{"formula": "substitutional Sn on the Al site at the Σ3 (111)[1-10] symmetric tilt grain boundary of CsCl-type IrAl", "case": "A = 0.62 nm² per solute", "xc": "DFT-PBEsol", "remark": "not checked against measurements", "segregation energy from a substitutional site in bulk IrAl (negative if bound) (most stable site) [eV]": -2.43}